Calculated properties

TASK gives SnSO4 (P2_1/m, no. 11) a computed excess of the least direct gap over the band gap in TASK of 0.24 eV. TASK predicts that ZnAu2Br3Cl (Ima2) has a computed excess of the least direct gap over the band gap in TASK of 0.28 eV. TASK gives ScBr3 (scandium bromide) (R-3, no. 148) a computed excess of the least direct gap over the band gap in TASK of 0.12 eV. TASK predicts that cristobalite-type BPO4 has a computed excess of the least direct gap over the band gap in TASK of 0.16 eV. TASK predicts that Li2CdSiS4 (Pmn21) has a computed excess of the least direct gap over the band gap in TASK of 0.00 eV. TASK gives CsRbYF5 (cesium rubidium yttrium fluoride) (C222_1, no. 20) a computed excess of the least direct gap over the band gap in TASK of 0.02 eV. TASK gives CrTiO5 (chromium titanium oxide) (P4/n, no. 85) a computed excess of the least direct gap over the band gap in TASK of 0.23 eV. TASK gives MgCrO4 (magnesium chromium oxide) (Cmcm, no. 63) a computed excess of the least direct gap over the band gap in TASK of 0.10 eV. TASK gives NaLi2BrCl2 (Cmc2_1, no. 36) a computed excess of the least direct gap over the band gap in TASK of 0.00 eV. TASK gives LiCdVO4 (lithium cadmium vanadium oxide) (Cmcm, no. 63) a computed excess of the least direct gap over the band gap in TASK of 0.00 eV.